compound & space group & case & functional & electronic DOS in a window of about ±0.4 eV centered on the Fermi energy [states/eV per atom] \\
\hline
Y6Ge3Se2Te & C2/m & neutral Se vacancy, 36-atom cell & DFT (LDA) & 0.310 \\